First-principles data

(001) Ca2PN3 surface in Cmce, 5.6 Å thin film
functional: HSE06 hybrid DFT
specific surface energy: 1.20 J/m²

Hf2SnS5Se in P3m1, Te substituting for Se, 1 in 4
functional: M06-2X
computed maximum bandgap in the neighbourhood of the Fermi energy: 3.184 eV
computed energy gap between occupied and unoccupied states: 3.184 eV

Bi2SbGaTe6 in Pm, two-dimensional crystal, 1-layer-thick film
functional: HSE06 hybrid DFT
ionization energy: 5.35 eV

ZrNbCN in Pmm2
functional: MS-B86bl
DOS within ~0.4 eV of EF: 0.322 states/eV per atom